DFT results

1. orthorhombic UPt2 in Cmcm, orthorhombic: PBE highest magnetic moment on any atom 1.40 μ_B, magnetisation μ_0M 0.00 T, magnitude of the spin polarisation P at the Fermi energy 0.0 %, min(E_non-FM) − E_FM -26 meV per magnetic atom